transition-state theory on ωB97M-V//r²SCAN+rVV10 run on bixbyite-structure In2O3(111) surface hydroxylated with 3.4 bridge-bonded OH per nm², reaction OH* + MeSO3H → O3SMe* + H2O (surface group's replacement), 1.78 nm² supercell (remark: not checked against measurements; a barrierless path may exist; a higher saddle may lie on the way; a lower path may exist; the product isn't quite the equation's; the products lie above the transition state; the saddle covers only a later part of the step) finished: log10(k/s⁻¹) from the start of the reaction path at 100 °C = 11.4, log10(k/s⁻¹) from the start of the reaction path at 200 °C = 11.7, log10(k/s⁻¹) from the start of the reaction path at 300 °C = 11.9, log10(k/s⁻¹) from the start of the reaction path at 400 °C = 12.1
r²SCAN+rVV10 run on α-cristobalite SiO2(101) with 4.9 single silanols per nm², band of the C-H stretch of CH2 bonded to C and N (the higher in wavenumber of 2 such; one mode per cell) at the reacting site after the step O-H* + Hf(NEtMe)4 → O-Hf(NEtMe)3* + HNEtMe, 1.6 nm² cell (remark: such values missed their lab check in r2SCAN+rVV10; the product may have lower forms) finished: harmonic frequency = 3026 cm⁻¹, Morse-corrected vibrational frequency = 2896 cm⁻¹, harmonic wavenumber with deuterium substituted for hydrogen = 2235 cm⁻¹
DFT (r2SCAN) run on gallium nitride (GaN), H_i–V_Ga, minimum-energy configuration at every charge state (remark: the spin is unsure; not checked against measurements) finished: V_rel (q = 0) = 2.1 Å3, dE_f/dε for biaxial strain in the (001) plane, tension positive, q = 0 = -44 meV/%, lowest slope of formation energy vs. tensile strain among defect orientations, uniaxial stress along [100], charge 0 = -22 meV/%, rate of change of the formation energy with uniaxial-stress tensile strain along [100], q = 0, highest value over orientations = 0 meV/%
r²SCAN-D4/SMD//B3LYP-D4 with 12 explicit outer waters run on complexation equilibrium [MoCl(OH)3(H2O)2] + H⁺ + Cl⁻ ⇌ [MoOCl2(H2O)3] + H2O in aqueous medium (remark: not checked against measurements, and ωB97M-V/SMD's mean absolute error on binding constants is 1.8 log units) finished: logarithm of the equilibrium constant (log_10 K) at 25 °C = -3.1